Simulation summary

| Formula | Symmetry | Functional | Result |
|---|---|---|---|
| C12H12HoNaO12 | C222_1 | r2SCAN+rVV10 | O 2p orbital occupancy per atom 4.8; centre of gravity of the occupied O 2p states with respect to the top of the valence band -3.47 eV |
| NiGe | C2/m | r²SCAN | Ni 3d orbital occupancy per atom 8.9; centre of gravity of the occupied Ni 3d states with respect to the Fermi energy -2.46 eV; Ge 4s orbital occupancy per atom 1.5; centre of gravity of the occupied Ge 4s states with respect to the Fermi energy -9.35 eV; Ge 4p orbital occupancy per atom 2.8; centre of gravity of the occupied Ge 4p states with respect to the Fermi energy -4.39 eV |
| Zr4InSiC2 | P-6m2 | r²SCAN | Zr 4d orbital occupancy per atom 2.9; centre of gravity of the occupied Zr 4d states with respect to the Fermi energy -2.61 eV; In 5s orbital occupancy per atom 1.2; centre of gravity of the occupied In 5s states with respect to the Fermi energy -5.25 eV; In 5p orbital occupancy per atom 2.2; centre of gravity of the occupied In 5p states with respect to the Fermi energy -2.27 eV |
| Rb2TlGeBr5 | Cmc2_1 | r2SCAN+rVV10 | Rb 4p orbital occupancy per atom 6.0; centre of gravity of the occupied Rb 4p states with respect to the top of the valence band -10.48 eV; Tl 6s orbital occupancy per atom 1.9; centre of gravity of the occupied Tl 6s states with respect to the top of the valence band -4.34 eV; Tl 6p orbital occupancy per atom 0.8; Ge 4s orbital occupancy per atom 1.9 |
| YScZn17 | R3m | r²SCAN | Y 4d orbital occupancy per atom 3.1; centre of gravity of the occupied Y 4d states with respect to the Fermi energy -2.17 eV; Sc 3d orbital occupancy per atom 2.3; centre of gravity of the occupied Sc 3d states with respect to the Fermi energy -1.56 eV; Zn 3d orbital occupancy per atom 10; centre of gravity of the occupied Zn 3d states with respect to the Fermi energy -7.84 eV |
| Y2PtAuIn4 | Amm2 | r²SCAN | Y 4d orbital occupancy per atom 2.1; centre of gravity of the occupied Y 4d states with respect to the Fermi energy -2.49 eV; Pt 5d orbital occupancy per atom 9.0; centre of gravity of the occupied Pt 5d states with respect to the Fermi energy -3.60 eV; Au 5d orbital occupancy per atom 9.5; centre of gravity of the occupied Au 5d states with respect to the Fermi energy -5.48 eV |
| NbVCrRu | P4mm | r²SCAN | Ru 4d orbital occupancy per atom 7.3; centre of gravity of the occupied Ru 4d states with respect to the Fermi energy -3.28 eV |
| AcSiS3 | P2_1/c | r2SCAN+rVV10 | Ac 6d orbital occupancy per atom 1.7; Ac 5f orbital occupancy per atom 0.4; centre of gravity of the occupied Ac 5f states with respect to the top of the valence band -2.35 eV; Si 3p orbital occupancy per atom 2.4; S 3p orbital occupancy per atom 4.6; centre of gravity of the occupied S 3p states with respect to the top of the valence band -2.44 eV |
| Ac2P3N7 | C2/c | r²SCAN | Ac 6d orbital occupancy per atom 1.2; centre of gravity of the occupied Ac 6d states with respect to the top of the valence band -2.81 eV; Ac 5f orbital occupancy per atom 0.4; centre of gravity of the occupied Ac 5f states with respect to the top of the valence band -2.43 eV; P 3p orbital occupancy per atom 1.4; centre of gravity of the occupied P 3p states with respect to the top of the valence band -6.28 eV |
| MnZrTaO6 | P4_2nm | r2SCAN+U | Mn 3d orbital occupancy per atom 4.9; centre of gravity of the occupied Mn 3d states with respect to the top of the valence band -3.78 eV; Zr 4d orbital occupancy per atom 1.7; centre of gravity of the occupied Zr 4d states with respect to the top of the valence band -4.26 eV; Ta 5d orbital occupancy per atom 2.3; centre of gravity of the occupied Ta 5d states with respect to the top of the valence band -4.69 eV |
| CuInCl4 | I-4 | r2SCAN+rVV10 | Cu 3d orbital occupancy per atom 9.8; centre of gravity of the occupied Cu 3d states with respect to the top of the valence band -0.39 eV; In 5s orbital occupancy per atom 0.8; centre of gravity of the occupied In 5s states with respect to the top of the valence band -8.18 eV; In 5p orbital occupancy per atom 1.4; Cl 3p orbital occupancy per atom 5.4 |
| Tl2PuGeTe4 | P2/m | r2SCAN+rVV10 | Tl 6s orbital occupancy per atom 1.9; centre of gravity of the occupied Tl 6s states with respect to the Fermi energy -4.79 eV; Tl 6p orbital occupancy per atom 1.1; Pu 6d orbital occupancy per atom 2.4; Pu 5f orbital occupancy per atom 5.2; centre of gravity of the occupied Pu 5f states with respect to the Fermi energy -1.45 eV |
| Hf2Pt2SnGe | Pm | r²SCAN | Hf 5d orbital occupancy per atom 2.9; centre of gravity of the occupied Hf 5d states with respect to the top of the valence band -2.63 eV; Pt 5d orbital occupancy per atom 8.8; centre of gravity of the occupied Pt 5d states with respect to the top of the valence band -4.21 eV; Sn 5s orbital occupancy per atom 1.3; centre of gravity of the occupied Sn 5s states with respect to the top of the valence band -7.94 eV |
| InGa5 | Cmmm | r²SCAN | In 5s orbital occupancy per atom 1.1; centre of gravity of the occupied In 5s states with respect to the Fermi energy -4.70 eV; In 5p orbital occupancy per atom 1.7; centre of gravity of the occupied In 5p states with respect to the Fermi energy -4.40 eV; Ga 4s orbital occupancy per atom 1.3; centre of gravity of the occupied Ga 4s states with respect to the Fermi energy -5.10 eV |
| Cu2ZnInSe4 | I-42m | r²SCAN | In 5p orbital occupancy per atom 1.6; Se 4p orbital occupancy per atom 4.8; centre of gravity of the occupied Se 4p states with respect to the Fermi energy -3.07 eV |
| Cu3ZnTe4 | P-43m | r²SCAN | Cu 3d orbital occupancy per atom 9.7; centre of gravity of the occupied Cu 3d states with respect to the Fermi energy -2.74 eV; Zn 3d orbital occupancy per atom 10; centre of gravity of the occupied Zn 3d states with respect to the Fermi energy -7.30 eV; Te 5s orbital occupancy per atom 1.9; centre of gravity of the occupied Te 5s states with respect to the Fermi energy -11.23 eV |
| CeRuAsO | P4/nmm | r²SCAN | Ce 5d orbital occupancy per atom 1.5; centre of gravity of the occupied Ce 5d states with respect to the Fermi energy -4.46 eV; Ce 4f orbital occupancy per atom 1.1; centre of gravity of the occupied Ce 4f states with respect to the Fermi energy -0.94 eV; Ru 4d orbital occupancy per atom 7.5; centre of gravity of the occupied Ru 4d states with respect to the Fermi energy -2.44 eV |
| SrCaSe2 | P4/nmm | r2SCAN+rVV10 | Se 4p orbital occupancy per atom 5.5; centre of gravity of the occupied Se 4p states with respect to the top of the valence band -1.35 eV |
| MgV2I6 | C2/m | r2SCAN+U+rVV10 | V 3d orbital occupancy per atom 3.7; centre of gravity of the occupied V 3d states with respect to the top of the valence band -0.76 eV; I 5p orbital occupancy per atom 5.5; centre of gravity of the occupied I 5p states with respect to the top of the valence band -2.40 eV |
| InCl2 | Pnna | r2SCAN+rVV10 | In 5s orbital occupancy per atom 1.4; centre of gravity of the occupied In 5s states with respect to the top of the valence band -3.05 eV; In 5p orbital occupancy per atom 1.0; Cl 3p orbital occupancy per atom 5.4; centre of gravity of the occupied Cl 3p states with respect to the top of the valence band -2.74 eV |
| BaAs2S4 | P1 | r2SCAN+rVV10 | Ba 5p orbital occupancy per atom 6.0; centre of gravity of the occupied Ba 5p states with respect to the top of the valence band -12.35 eV; As 4s orbital occupancy per atom 1.8; centre of gravity of the occupied As 4s states with respect to the top of the valence band -10.46 eV; As 4p orbital occupancy per atom 2.8; S 3p orbital occupancy per atom 4.7 |
| BaH2Br4 | Fdd2 | r2SCAN+rVV10 | Ba 5p orbital occupancy per atom 6.0; centre of gravity of the occupied Ba 5p states with respect to the top of the valence band -11.56 eV; H 1s orbital occupancy per atom 0.6; centre of gravity of the occupied H 1s states with respect to the top of the valence band -5.01 eV; Br 4p orbital occupancy per atom 5.5; centre of gravity of the occupied Br 4p states with respect to the top of the valence band -1.43 eV |
| Cu2Co3O8 | P-1 | r2SCAN+U | Cu 3d orbital occupancy per atom 9.0; centre of gravity of the occupied Cu 3d states with respect to the top of the valence band -4.68 eV; Co 3d orbital occupancy per atom 7.1; centre of gravity of the occupied Co 3d states with respect to the top of the valence band -2.66 eV; O 2p orbital occupancy per atom 4.9; centre of gravity of the occupied O 2p states with respect to the top of the valence band -3.65 eV |
| K2TlLaF8 | P2/m | r²SCAN | K 3p orbital occupancy per atom 6.0; centre of gravity of the occupied K 3p states with respect to the top of the valence band -9.17 eV; Tl 6s orbital occupancy per atom 0.7; centre of gravity of the occupied Tl 6s states with respect to the top of the valence band -4.25 eV; Tl 6p orbital occupancy per atom 0.5; centre of gravity of the occupied Tl 6p states with respect to the top of the valence band -2.29 eV |
| Eu8In3 | P-1 | r²SCAN | Eu 5d orbital occupancy per atom 1.4; centre of gravity of the occupied Eu 5d states with respect to the Fermi energy -1.26 eV; Eu 4f orbital occupancy per atom 6.9; centre of gravity of the occupied Eu 4f states with respect to the Fermi energy -0.45 eV; In 5s orbital occupancy per atom 1.1; centre of gravity of the occupied In 5s states with respect to the Fermi energy -5.13 eV |
| Sr2MgGa3Ge4 | P-4m2 | r²SCAN | Ge 4p orbital occupancy per atom 3.2; centre of gravity of the occupied Ge 4p states with respect to the Fermi energy -3.13 eV |
| Mn4ZnGa3 | Pmmm | r²SCAN | Ga 4p orbital occupancy per atom 2.7; centre of gravity of the occupied Ga 4p states with respect to the Fermi energy -3.64 eV |
| Cs2LiCoO4 | Fddd | r2SCAN+U | Cs 5p orbital occupancy per atom 5.9; centre of gravity of the occupied Cs 5p states with respect to the top of the valence band -7.24 eV; Co 3d orbital occupancy per atom 6.7; centre of gravity of the occupied Co 3d states with respect to the top of the valence band -4.86 eV; O 2p orbital occupancy per atom 5.0; centre of gravity of the occupied O 2p states with respect to the top of the valence band -1.94 eV |
| BaLa3Mn4O12 | Pmm2 | r2SCAN+U | Ba 5p orbital occupancy per atom 5.9; centre of gravity of the occupied Ba 5p states with respect to the Fermi energy -11.61 eV; La 5d orbital occupancy per atom 1.1; centre of gravity of the occupied La 5d states with respect to the Fermi energy -4.17 eV; La 4f orbital occupancy per atom 0.2; centre of gravity of the occupied La 4f states with respect to the Fermi energy -3.27 eV |
| LiAgPdCl6 | P42nm | r²SCAN | Ag 4d orbital occupancy per atom 9.7; centre of gravity of the occupied Ag 4d states with respect to the top of the valence band -2.35 eV; Pd 4d orbital occupancy per atom 8.3; centre of gravity of the occupied Pd 4d states with respect to the top of the valence band -3.78 eV; Cl 3p orbital occupancy per atom 5.4; centre of gravity of the occupied Cl 3p states with respect to the top of the valence band -2.40 eV |
| MnRhTiTe4 | P1 | r²SCAN | Te 5s orbital occupancy per atom 1.8; centre of gravity of the occupied Te 5s states with respect to the Fermi energy -11.89 eV; Te 5p orbital occupancy per atom 4.4; centre of gravity of the occupied Te 5p states with respect to the Fermi energy -3.57 eV |
| C3H6S4 | P2_1/c | r2SCAN+rVV10 | C 2p orbital occupancy per atom 3.3; centre of gravity of the occupied C 2p states with respect to the top of the valence band -6.11 eV; H 1s orbital occupancy per atom 0.6; centre of gravity of the occupied H 1s states with respect to the top of the valence band -6.06 eV; S 3p orbital occupancy per atom 4.1; centre of gravity of the occupied S 3p states with respect to the top of the valence band -3.05 eV |